Calculated properties

When YWN3 (space group Pm) is calculated with rev-vdW-DF2, the electron band mass is 0.33 m_e.
We ran vdW-DF2 on MgCd2SSe2 (space group Cmc21) and found that its electron band mass is 0.12 m_e.